Simulation summary

sapphire (Al<sub>2</sub>O<sub>3</sub>), vacancy-Hf pair (V<sub>O</sub>–Hf<sub>Al</sub>) | HSE06 | net spin moment (charge +3) 0 μB | net spin moment (charge +2) 1 μB | net spin moment (charge +1) 0 μB | net spin moment (charge 0) 1 μB | net spin moment (charge -2) 1 μB | net spin moment (charge -3) 0 μB